DFT results

compound  case  method  remark  result
wurtzite AlN alloyed with Zn and Hf at 16.7% and 16.7% of the cation sites, respectively  (0001) film, ε_xx = ε_yy = +1%, single SQS cell (Al32Zn8Hf8N48)  r²SCAN  the same calculation in r2SCAN+rVV10 missed its lab check  basal-plane high-frequency permittivity ε_∞,11, 3 ∥ c 5.05; ε_∞ parallel to c 5.27
the gas-phase dissociative ionization e⁻ + Ga(OAc)2 → Ga(OAc)⁺ + OAc + 2 e⁻  -  r2SCAN-D4//ωB97X-D3(BJ)  not checked against measurements  reaction threshold energy from thermochemistry at 0 K 11.02 eV
SnO2 (P42/mnm) doped on the Sn site at an atomic ratio Nb/(Nb + Sn) = 2.08% (5.7×10²⁰ cm⁻³)  neutral dopants in a periodic supercell, undoped r2SCAN lattice parameters, without SOC  LAK on r2SCAN geometries  the same calculation in HSE06 missed its lab check; dopant states pin the Fermi level, so the carrier count is an estimate  Burstein–Moss shift of the undoped host at the same electron concentration in the rigid-band approximation 0.834 eV; optical effective mass of the undoped host in the rigid-band approximation at the same electron concentration 0.331 mₑ; unscreened ħω_p (undoped host, rigid bands, same electron concentration) 1.33 eV
a-InGaZnO4 at a low density of 4.75 g/cm³  O atom (bonded to 2 In and 1 Ga; 2.68 Å from the defect) at interstitial H (charge -1; as H on metal; nearest metals Zn at 1.7 Å, In at 1.8 Å, Zn at 2.9 Å, In at 3.2 Å and Ga at 3.3 Å)  r²SCAN  not checked against measurements; a learned potential made the glass; usually not the lowest form at this charge; without the cell's charged background, about 0.2 eV higher per unit of positive charge; with the core hole its sign may differ  ΔE_B(O 1s, initial state) with respect to the pristine-film O average -0.22 eV; initial-state O 1s core-level binding energy shift relative to the same atom in the defect-free structure -0.41 eV